First-principles data

DFT (r2SCAN) predicts that Sr2NbTiO6 (P4/mmm) has a density of states within about 0.2 eV of the Fermi level of 0.197 states/eV per atom. optB88-vdW gives BiFeO2S (Pmm2, no. 25) a density of states within about 0.2 eV of the Fermi level of 0.483 states/eV per atom, a spin polarisation near the Fermi level of -19.64 % and a largest spin moment on one atom of 2.842 μB. TPSS predicts that NbMo3 (Pm-3m, no. 221) has a density of states within about 0.2 eV of the Fermi level of 1.554 states/eV per atom and a mean Fermi velocity of 3.621 10⁵ m/s. revPBE predicts that LaFeO3 (R-3c, no. 167) (starting from the R3c structure) has a density of states within about 0.2 eV of the Fermi level of 0.510 states/eV per atom, a spin polarisation near the Fermi level of -64.43 % and a largest spin moment on one atom of 2.644 μB. When LaFeO3 (Pnma) is measured, the ordered moment is 4.6 μB (for Fe). DFT-PBEsol gives Re2Co4TlGa (R-3m, no. 166) (cell parameters taken from Mn2Co4TlGa) a density of states within about 0.2 eV of the Fermi level of 1.219 states/eV per atom, a spin polarisation near the Fermi level of -11.35 % and a largest spin moment on one atom of 1.042 μB. DFT-PBEsol gives RuPd2Ir3Si3 (Amm2, no. 38) a density of states within about 0.2 eV of the Fermi level of 0.736 states/eV per atom. DFT (r2SCAN) gives Ag2InSn (P3m1) (+1.6% biaxial strain in the (0001) plane, other dimensions held) (remark: doubtful) a density of states within about 0.2 eV of the Fermi level of 0.359 states/eV per atom. SCAN gives ordered Sn0.125Ge0.875 (R3, no. 146) ((0001)-plane biaxial strain: +3.6%) a density of states within about 0.2 eV of the Fermi level of 0.323 states/eV per atom. TPSS gives Pb2CGe (Pmn21, no. 31) a density of states within about 0.2 eV of the Fermi level of 0.136 states/eV per atom. WC predicts that Ti6IrAg (Pm-3, no. 200) has a density of states within about 0.2 eV of the Fermi level of 1.305 states/eV per atom. DFT-PBE predicts that GaInSb2 (P3m1) has a density of states within about 0.2 eV of the Fermi level of 0.021 states/eV per atom. rev-vdW-DF2 gives FeSe (P63/mmc, no. 194) a density of states within about 0.2 eV of the Fermi level of 1.106 states/eV per atom, a mean Fermi velocity of 2.608 10⁵ m/s, a spin polarisation near the Fermi level of -38.79 % and a largest spin moment on one atom of 1.880 μB. DFT-PBEsol gives MoIrGe2 (P21, no. 4) ((001) in-plane biaxial strain of -2.4%, no out-of-plane cell relaxation) a density of states within about 0.2 eV of the Fermi level of 0.615 states/eV per atom, an energy relative to the unstrained cell of 26.21 meV/atom and a mean in-plane stress, positive in tension of -12.43 GPa. DFT (r2SCAN) predicts that Ti6AlSb (P-6m2, no. 187) (at p = 7.5 GPa) has a density of states within about 0.2 eV of the Fermi level of 0.914 states/eV per atom. DFT-PBE gives AlB2-type NbB2 (P6/mmm) (at 10 GPa) a density of states within about 0.2 eV of the Fermi level of 0.329 states/eV per atom, a mean Fermi velocity of 8.426 10⁵ m/s, a Drude plasma energy (mean over directions) of 8.626 eV, a Drude plasma energy (in the basal plane) of 8.512 eV, a Drude plasma energy (along c) of 8.849 eV and a resistivity times mean free path, ρλ (mean over directions) of 5.925 10⁻¹⁶ Ω m². DFT (LDA) gives InBN2 (P-6m2, no. 187) (cell parameters taken from GaBN2) a density of states within about 0.2 eV of the Fermi level of 0.183 states/eV per atom and a mean Fermi velocity of 4.289 10⁵ m/s.